Calculated properties

r²SCAN predicts that C_i in monoclinic gallium(III) oxide (net spin 0 μB at charge 0 and 1 μB at charge -1, in a metastable form at charge 0) (remark: a lower electronic state was found; one vibration describes it poorly; the host also self-traps holes; such barriers missed their lab check, and real ones can be far lower) has a classical capture barrier from the configuration-coordinate curves (hole capture at charge -1) of 0.68 eV.